Calculations on a neutral vacancy on the silicon sublattice (VSi) (site 2 of 2) in orthorhombic ZrSi3O8 (#65) (cell size N_atoms = 24) with AM05 yield a net spin magnetic moment per cell of 1.948 μ_B and a highest spin magnetic moment among all atomic sites of 0.515 μ_B.

Calculations on the (100) facet of tetragonal HfFe4Ge6 (#121) (9.1 Å thick layer) with r2SCAN (remark: doubtful: the cells may be in different spin or electronic states, so their differences needn't come from the stated change) yield a surface energy γ of 1.5 J m⁻².

With HISS+SOC, we obtain for the (100) facet of orthorhombic La2AgCu (#31) (7.0 Å thick layer) an electron work function of 3.1 eV.

With r2SCAN, we obtain for a germanium-for-indium substitution (GeIn) (site 2 of 3) in orthorhombic ordered Mg0.5Zn1.5LaIn2 (#21) (substituted fraction x = 1/12) a density of states N(E) averaged over approximately E_F ± 0.4 eV of 0.320 states/eV per atom.

Calculations on the (100) facet of tetragonal Np2Pt2In (#127) (3.8 Å thick layer) with LDA (remark: not the ground state) yield an electron work function of 3.7 eV.

Calculations on the (11-20) surface of BaRh2Sb (R-3m) (6.7 Å film) with HSE06 (remark: doubtful: it includes the strain energy of another functional's geometry) yield a surface energy γ of 1.0 J m⁻².

Calculations on the (110) facet of monoclinic Zr4ZnIn (#12) (14.5 Å thick layer) with BEEF-vdW yield an electron work function of 3.9 eV.

With HSE06, we obtain for the (100) facet of monoclinic In6GaBi2 (#12) (9.2 Å thick layer) an electron work function of 4.0 eV.

Calculations on a neutral O vacancy (next to 1 Si) in Cd4GeSiO8 (P2/m) (28-atom cell, from the pure elements) with mBEEF (remark: doubtful: it includes the strain energy of another functional's geometry) yield a formation enthalpy of 4.1 eV.

With r2SCAN, we obtain for tetragonal Rb4NaAgLi2Te4 (#121) a cell volume per atom of 34 Å³ per atom.

Calculations on the (11-20) surface of ZnSe (R3m) (8.0 Å film) with optB88-vdW (remark: doubtful: it includes the strain energy of another functional's geometry) yield a surface energy γ of 0.5 J m⁻². In experiments on ZnSe (F-43m), the surface energy is 0.6 J/m² ((110) face, fracture energy, fracture experiments).

Calculations on a tantalum-for-zirconium substitution (TaZr) (next to 4 S and 2 Te) in monoclinic ordered Hf0.5Zr0.5S1.75Te0.25 (#6) (substituted fraction x = 1/4) with LDA yield a density of states N(E) averaged over approximately E_F ± 0.4 eV of 0.269 states/eV per atom.

With HSE06, we obtain for Fe substituting for Co (site 1 of 2) in Co3B2O6 (Pnnm) (1 in 12) (remark: not the ground state) a computed largest E_g near the Fermi energy of 3.158 eV, a computed highest occupied to lowest unoccupied eigenvalue gap of 3.158 eV, a net spin magnetic moment per cell of 37 μ_B and a highest spin magnetic moment among all atomic sites of 3.587 μ_B.

With HSE06, we obtain for a tantalum-for-titanium substitution (TaTi) in cubic Ti2Rh6B (#225) (substituted fraction x = 1/8) a ΔE_sub of 0.2 eV.

Calculations on InSnBi (F-43m) with LDA (remark: doubtful: it includes the strain energy of another functional's geometry) yield an E_f of 0.1 eV per atom.

Calculations on monoclinic MoW5S3Te9 (#8) (distant dopant pair) with r2SCAN+rVV10 yield a computed highest occupied to lowest unoccupied eigenvalue gap of 0.000 eV.

With LDA, we obtain for Ge substituting for Ga in Ga2S3 (I41md) (6.25% Ge) a net spin magnetic moment per cell of 0.999 μ_B and a highest spin magnetic moment among all atomic sites of 0.240 μ_B.

Calculations on a neutral vacancy on the barium sublattice (VBa) (7-fold site) in orthorhombic Ba2CdSb2 (#36) (cell size N_atoms = 30) with HSE06 yield a computed largest E_g near the Fermi energy of 0.969 eV and a computed highest occupied to lowest unoccupied eigenvalue gap of 0.000 eV.

With HSE12s, we obtain for orthorhombic MgMnSTe (#26) a computed energy gap of 2.6 eV.

Calculations on the (001) facet of monoclinic NiCr2S4 (#12) (5.1 Å thick layer) with MACE-MPA-0 (machine-learned potential) yield a surface energy γ of 0.9 J m⁻².

Calculations on a sheet of Bi2PoSe2 (R3m) (1 layer) with HISS (remark: doubtful) yield a CBM depth below vacuum of 5.1 eV.

With PBEsol, we obtain for a neutral vacancy on the hydrogen sublattice (VH) in rhombohedral SrNiH6 (#166) (relative to the pure elements, supercell of 32 atoms) (remark: doubtful) a formation enthalpy of 0.9 eV.

With PET-OMat-S (machine-learned potential), we obtain for monoclinic Co6Pt2Ni (#12) a bulk modulus K of 162 GPa.

With r2SCAN, we obtain for tetragonal TiNbRh6In4 (#139) an E_f of -0.6 eV per atom.